Simulation summary

Task: estimate the r2SCAN+rVV10 result for C₂H₆AlCl₃Se (space group Pbcm).
Answer: electron effective mass mn* (density of states) 1.9 m₀, conduction-band effective DOS at room temperature 6.7e+19 per cm³, energy difference between the first and second conduction bands 0.00 eV, hole effective mass mp* 2.6 m₀, valence band DOS mass 3.7 m₀ and Nv at room temperature 1.8e+20 per cm³